{"formula": "Cr2VS4", "sg": "Cm, monoclinic", "xc": "r²SCAN", "conduction-band effective mass at 21° from [101] [m_e]": 0.91, "effective electron mass in the b direction [m_e]": 1.6, "conduction-band effective mass at 21° from [10−1] [m_e]": 2.0}
{"formula": "Sr2ZnSnSe5", "sg": "Cmc21, orthorhombic", "xc": "r2SCAN+rVV10", "c-axis electron effective mass [m_e]": 0.16, "electron effective mass along [100] [m_e]": 0.17, "effective electron mass in the b direction [m_e]": 0.25}
{"formula": "Ba2CdCl6", "sg": "P21/c, monoclinic", "xc": "r2SCAN+rVV10", "effective electron mass in the b direction [m_e]": 0.62, "electron effective mass in a direction tilted 15 degrees from the c axis [m_e]": 0.65, "m_e* at 15° from the (100) plane normal [m_e]": 0.74}
{"formula": "CdTiTeO6", "sg": "P-31c, trigonal", "xc": "r²SCAN", "electron eff. mass (ab plane) [m_e]": 0.63, "c-axis electron effective mass [m_e]": 7.9}
{"formula": "GdPSeS3", "sg": "P-1, triclinic", "xc": "r2SCAN+rVV10", "effective mass of electrons at an angle of 13° to the crystallographic b axis [m_e]": 0.68, "m_e* at 22° from the (100) plane normal [m_e]": 1.2, "electron effective mass in a direction tilted 19 degrees from the c axis [m_e]": 5.5}
{"formula": "CaHoCuSe3", "sg": "Cmcm, orthorhombic", "xc": "r²SCAN", "electron effective mass along [100] [m_e]": 0.35, "c-axis electron effective mass [m_e]": 1.1, "effective electron mass in the b direction [m_e]": 1.4}
{"formula": "Li2ZnSiTe4", "sg": "I-4", "xc": "r2SCAN+rVV10", "electron eff. mass (ab plane) [m_e]": 0.87, "c-axis electron effective mass [m_e]": 0.62}
{"formula": "RbKPbS2", "sg": "C2/m, monoclinic", "xc": "r2SCAN+rVV10", "effective electron mass in the b direction [m_e]": 0.22, "conduction-band effective mass at 13° from [101] [m_e]": 3.1, "conduction-band effective mass at 10° from [10−1] [m_e]": 5.3}
{"formula": "SrPtNpO6", "sg": "P-31c, trigonal", "xc": "r²SCAN", "electron eff. mass (ab plane) [m_e]": 4.9, "c-axis electron effective mass [m_e]": 25}
{"formula": "Li2NpS3", "sg": "C2/m, monoclinic", "xc": "r²SCAN", "electron m* at 4° relative to the a axis [m_e]": 37, "effective electron mass in the b direction [m_e]": 41}
{"formula": "RbAgTe", "sg": "P63/mmc, hexagonal", "xc": "r2SCAN+rVV10", "electron eff. mass (ab plane) [m_e]": 0.090, "c-axis electron effective mass [m_e]": 0.43}
{"formula": "TlScTe2", "sg": "P63/mmc, hexagonal", "xc": "r2SCAN+rVV10", "electron eff. mass (ab plane) [m_e]": 0.55, "c-axis electron effective mass [m_e]": 4.2}
{"formula": "Sr4Hf3SnO12", "sg": "P-1, triclinic", "xc": "r²SCAN", "effective mass of electrons at an angle of 11° to the crystallographic b axis [m_e]": 0.44, "m_e* at 10° from the (100) plane normal [m_e]": 0.48, "electron effective mass in a direction tilted 8 degrees from the c axis [m_e]": 0.53}
{"formula": "Na5SrNbP4", "sg": "Cc", "xc": "r²SCAN", "conduction-band effective mass at 14° from [101] [m_e]": 0.60, "effective electron mass in the b direction [m_e]": 1.1, "[10−1]-direction electron mass [m_e]": 2.4}
{"formula": "C14H11N2NdO11", "sg": "P-1, triclinic", "xc": "r2SCAN+rVV10", "conduction-band effective mass at 23° from [101] [m_e]": 3.9, "conduction-band effective mass at 21° from [10−1] [m_e]": 5.3}
{"formula": "C11H13ClN2O2", "sg": "P21, monoclinic", "xc": "r2SCAN+rVV10", "electron effective mass along [100] [m_e]": 1.1, "effective electron mass in the b direction [m_e]": 1.7}
{"formula": "Sr3As2O", "sg": "Pbam, orthorhombic", "xc": "r2SCAN+rVV10", "effective electron mass in the b direction [m_e]": 0.30, "c-axis electron effective mass [m_e]": 1.2, "electron effective mass along [100] [m_e]": 2.4}
{"formula": "AcSF", "sg": "P4/nmm, tetragonal", "xc": "r²SCAN", "electron eff. mass (ab plane) [m_e]": 0.34, "c-axis electron effective mass [m_e]": 0.95}
{"formula": "C40H16Br2N8O2", "sg": "C2, monoclinic", "xc": "r2SCAN+rVV10", "c-axis electron effective mass [m_e]": 2.0, "effective electron mass in the b direction [m_e]": 3.2}
{"formula": "RbIO3", "sg": "R3m, rhombohedral", "xc": "r²SCAN", "electron eff. mass (ab plane) [m_e]": 0.59, "c-axis electron effective mass [m_e]": 0.58}
{"formula": "Ga2(SeO4)3", "sg": "R-3, rhombohedral", "xc": "r²SCAN", "electron eff. mass (ab plane) [m_e]": 0.53, "c-axis electron effective mass [m_e]": 0.53}
{"formula": "NaCuAsO4", "sg": "P21/c, monoclinic", "xc": "r²SCAN", "effective electron mass in the b direction [m_e]": 15, "electron effective mass along a direction 4° from the reciprocal axis c* [m_e]": 16, "electron m* at 4° relative to the a axis [m_e]": 41}
{"formula": "Sr3Ce2PuN6", "sg": "C2/m", "xc": "r²SCAN", "electron m* at 6° relative to the a axis [m_e]": 6.6, "electron effective mass along a direction 6° from the reciprocal axis c* [m_e]": 9.8, "effective electron mass in the b direction [m_e]": 10}
{"formula": "Sr4Sn2Se9", "sg": "Pbam", "xc": "r2SCAN+rVV10", "c-axis electron effective mass [m_e]": 0.37, "electron effective mass along [100] [m_e]": 0.52, "effective electron mass in the b direction [m_e]": 2.5}